Computed values

According to r2SCAN+U, F4 Fe2 O1 (space group I222) has a formation energy of -2.30 eV/atom. At the r2SCAN level, Be1 Ca1 K2 P2 (space group Ibam) shows a calculated Eg of 1.72 eV. According to HSE06, RbSb2O3Br (space group R3m) has a calculated smallest direct gap of 4.50 eV. According to G0W0 with the Wannier-Mott model (from r2SCAN), As1 Ca1 Rb1 (space group P4/nmm) has a lowest zero-momentum exciton energy EX (G0W0/BSE) of 2.55 eV. According to r2SCAN, Al4 Co8 Mo1 Nb3 (space group Pm-3m) has a largest site-resolved magnetic moment of 1.26 Bohr magnetons, a saturation magnetisation μ_0M_s of 0.51 T, an absolute DOS spin polarization at EF of 93 % and a magnetic energy difference ΔE = E_other − EFM (lowest-energy other order) of 145 meV per magnetic atom. At the r2SCAN level, Gd2SiS (space group I41/amd) shows a volume of 24.0 Å^3/atom. According to G0W0 from r2SCAN, CsGeBr2Cl (space group Cm) (start: r²SCAN) has a smallest vertical quasi-particle gap at the G₀W₀ level with an r²SCAN reference of 2.47 eV and a r2SCAN-based G0W0 direct–fundamental gap difference of 0.00 eV. At the r2SCAN level, Cs1 F6 I1 W1 (space group R3m) shows a volume of 26.4 Å^3/atom. According to PBE, Cl5 Cr2 K1 (space group P4/mmm) has an E_compound − E_competing phases of 71 meV atom⁻¹. At the HSE06 level, PtZrSe2S2 (space group P-3m1) shows a calculated smallest direct gap of 1.35 eV. At the r2SCAN+rVV10 level, Br2 Cl13 Fe4 (space group P-1) shows a largest site-resolved magnetic moment of 3.96 Bohr magnetons, a saturation magnetisation μ_0M_s of 0.00 T and a magnetic energy difference ΔE = E_other − EFM (lowest-energy other order) of -4 meV per magnetic atom. According to PBEsol+Gutzwiller, La1 O3 Ti1 (space group R-3c) has a ratio of the Gutzwiller effective mass to the band mass of 1.11, an electronic specific heat coefficient per formula unit (Gutzwiller approximation) of 8.2 mJ/(mol K²) and a single-component local moment m_rms of the most magnetic site within the Gutzwiller approximation (GA) of 1.32 Bohr magnetons.